Computed values

We ran DD-RSH-CAM on high-pressure clinoenstatite (magnesium metasilicate) (C2/c) (+2% biaxial strain in the (100) plane) and found that its calculated minimum direct band gap is 8.953 eV and its median optical transition energy is 17.16 eV. In experiments on unstrained MgSiO3 (enstatite, Pbca), the band gap is 8.8 eV (300 K, normal-incidence specular reflectance).

We ran DFT-PBEsol on NiRhPdGa (F-43m) and found that its volume is 13.0 A^3/atom.

We ran DFT-r2SCAN on parkerite-type Pd3Bi2Se2 and found that its volume is 22.4 A^3/atom.

When Fe2 Np1 Si2 (I4/mmm) (+4.5% biaxial strain in the (001) plane) is calculated with PBEsol+SOC (remark: doubtful), the D(E) averaged from about 0.2 eV below to about 0.2 eV above E_F is 1.767 states/eV per atom and the largest local spin magnetic moment μ_spin is 0.007 μ_B.

We ran DFT (LDA) on Mn4 Ni4 Pd1 Pt1 (P4/m) and found that its calculated band-gap energy is 0.00 eV.

When aluminum tetraoxycarbide (Cmc21) (+6.75% shear strain between [010] and [100]) is calculated with DD-RSH-CAM, the calculated minimum direct band gap is 6.504 eV and the median optical transition energy is 12.17 eV.

We ran DFT-PBEsol on Al2 Ga3 N6 Y1 (C222) and found that its bulk modulus B is 173 GPa.

When V8Cr (I4/mmm) is calculated with DFT-PBEsol, the bulk modulus B is 205 GPa.

When Nb1 Pt1 S1 Te3 (P3m1) is calculated with DFT (LDA), the D(E) averaged from about 0.2 eV below to about 0.2 eV above E_F is 0.760 states/eV per atom.

When Cr2Mn3Al (P4/mmm) (at 5 GPa) is calculated with DFT-PBEsol, the D(E) averaged from about 0.2 eV below to about 0.2 eV above E_F is 0.693 states/eV per atom.

We ran B3LYP+SOC on Ba4 Ca1 O5 (I4/m) and found that its calculated minimum direct band gap is 3.936 eV.

We ran r2SCAN+rVV10 on Pd3AuSn6 (R-3m) and found that its formation enthalpy is -0.36 eV/atom.

We ran DFT-r2SCAN on Fe1 S2 Se2 W1 (C2/m) and found that its magnetic moment is 0.50 μ_B/atom.

When Ba5 Bi2 O1 Te1 (P4/mmm) is calculated with DFT-HSE06, the bulk modulus B is 32 GPa.

We ran DFT-PBEsol on Cu1 In2 Ni2 (P-3m1) and found that its calculated band-gap energy is 0.00 eV.

When Hg3S2Se (P63mc) (at 2 GPa) is calculated with DFT-PBEsol, the volume is 25.9 A^3/atom.

When AuSbS2 (Pnma) is calculated with r2SCAN+D3(BJ), the volume is 23.1 A^3/atom.

We ran MACE-MPA-0+D3(BJ) (machine-learned potential) on Na2SrSe2 (P-3m1) and found that its bulk modulus B is 36 GPa.

When Cu2 Lu1 Mg1 (Fm-3m) is calculated with MACE-MPA-0 (machine-learned potential), the formation enthalpy is -0.23 eV/atom.

We ran rVV10 on C4H5F3O3 (P-1) (at 6 GPa) and found that its calculated band-gap energy is 4.67 eV.

When Pb2SnSiAs4 (I-4) is calculated with DFT-r2SCAN, the formation enthalpy is 0.01 eV/atom.

We ran rev-vdW-DF2 on Sb2SSeTe (C2/m) (-2% biaxial strain in the (100) plane) and found that its lattice parameter a is 19.95 Å, its unit cell dimension b is 4.009 Å, its length of lattice vector c is 6.940 Å, its crystal density is 5.795 g/cm3, its mean nearest-neighbour distance is 2.843 Å and its min. Te–1NN distance is 2.960 Å.

When As3 Be2 P1 Si2 (C2) is calculated with mTASK, the photon energy at which the absorption coefficient reaches 10 μm⁻¹ is 3.881 eV, the reflectance (589 nm) is 24.34 %, the refractive index at 589 nm is 2.948, the extinction coefficient κ (λ = 589 nm) is 0.001, the refractive index at 193 nm is 2.536 and the extinction coefficient κ (λ = 193 nm) is 3.004.

We ran DFT-r2SCAN on Nb4Al3 (I4/mmm) (-1.5% biaxial strain in the (001) plane) and found that its out-of-plane strain normal to (001) is 1.218 %.